Simulation summary

HSE06 run on LiSeAsS (Cm), +1% biaxial strain in the (100) plane, other dimensions held finished: calculated lowest direct band-gap energy E_dir = 0.998 eV, median optical transition energy = 1.735 eV
DD-r2SCANH run on C10H4F3NO2S (P21/c), at 8 GPa finished: calculated lowest direct band-gap energy E_dir = 4.721 eV
HSE06+D3 run on carbon bisulfide (CS2) (P42/mnm, tetragonal), external pressure of 2 GPa finished: calculated lowest direct band-gap energy E_dir = 3.511 eV
PBEsol run on Sr2SH2 (P-3m1, trigonal) finished: calculated lowest direct band-gap energy E_dir = 2.867 eV
GLLB-SC run on tin(II) oxide (SnO) (P63mc, hexagonal), same cell size and shape as PbO finished: calculated lowest direct band-gap energy E_dir = 3.110 eV; vs observed: unstrained SnO (P4/nmm): smallest direct gap = 2.27 eV
DD-RSH-CAM run on CaSnCl4 (calcium tin chloride) (C2/m, monoclinic), same cell size and shape as CaSnBr4 finished: calculated lowest direct band-gap energy E_dir = 5.435 eV
HSE06 run on SnCdAg2TeS2Se (Cm, monoclinic), uniaxial [010] strain of +1.2% finished: calculated lowest direct band-gap energy E_dir = 0.806 eV, E_strain = 0.523 meV/atom, uniaxial stress (tension positive) = 0.541 GPa
HSE06 run on Ge3AsO4F3 (R3), at 2 GPa finished: calculated lowest direct band-gap energy E_dir = 5.050 eV
B3PW91 run on RuGa2 intermetallic (Fddd, orthorhombic), -0.5% (001) biaxial strain finished: calculated lowest direct band-gap energy E_dir = 1.790 eV
TM run on ZnCN2 (R-3m) finished: calculated lowest direct band-gap energy E_dir = 3.277 eV
GW (G₀W₀@HSE06) run on ordered Mg0.5Zn0.5S (P-4m2, tetragonal) finished: calculated lowest direct band-gap energy E_dir = 4.637 eV
revPBE0 run on ordered In0.4Ga0.6As (Imm2, orthorhombic), +1% (001) biaxial strain finished: calculated lowest direct band-gap energy E_dir = 1.254 eV; vs observed: In0.4Ga0.6As (alloy, F-43m): band gap = 0.9 eV (polycrystal, direct, n-type, extrapolated to 0 K, optical absorption)
HSE06 run on KHgPS4 (I-4) finished: calculated lowest direct band-gap energy E_dir = 3.489 eV
WC run on RbInS2 (rubidium indium sulfide) (R-3m, rhombohedral), same cell size and shape as RbRhS2 finished: calculated lowest direct band-gap energy E_dir = 2.872 eV
HSE06+D3(BJ) run on C6Cl2N2S4 (P21/c) finished: calculated lowest direct band-gap energy E_dir = 1.404 eV
HSE06 run on In3Ga2P5 (I-4m2) finished: calculated lowest direct band-gap energy E_dir = 1.686 eV
PBE0 run on CdHg3S4 (R3m), +2.4% uniaxial strain along [1-100] finished: calculated lowest direct band-gap energy E_dir = 1.164 eV
PBEsol run on MgZn3Hg2Te6 (magnesium zinc mercury telluride) (C2, monoclinic), -0.8% (001) biaxial strain finished: calculated lowest direct band-gap energy E_dir = 0.655 eV
DD-r2SCANH+SOC run on KCs2HS2O8 (C2/m, monoclinic), same cell size and shape as Cs2KHSe2O8 finished: calculated lowest direct band-gap energy E_dir = 9.716 eV
r2SCAN run on AgC5N6H3 (P21/c) finished: calculated lowest direct band-gap energy E_dir = 1.982 eV
HSE06 run on Pd3Ti3Ge2Si (Imm2, orthorhombic) finished: calculated lowest direct band-gap energy E_dir = 1.219 eV
GW (G₀W₀@HSE06) run on ordered Al0.5Ga0.5N (R-3m, rhombohedral) finished: calculated lowest direct band-gap energy E_dir = 4.694 eV
PBEsol run on Sr2BiTaO6 (strontium bismuth tantalum oxide) (Fm-3m, cubic), same cell size and shape as Ba2BiTaO6 finished: calculated lowest direct band-gap energy E_dir = 2.182 eV
HSE06 run on Ge2Si7C (Imm2, orthorhombic), shear strain of +1.5% between the [010] and [100] directions finished: calculated lowest direct band-gap energy E_dir = 0.481 eV